compound & symmetry & method & remark & formation energy referenced to the Fm$\bar{3}$m phases of KCl and KI [meV/atom] \\
\hline
K4I3Cl & Pm-3m & PET-OMAD-S (machine-learned potential) & doubtful: the cell and its end members may not have kept one structure & 30.75 \\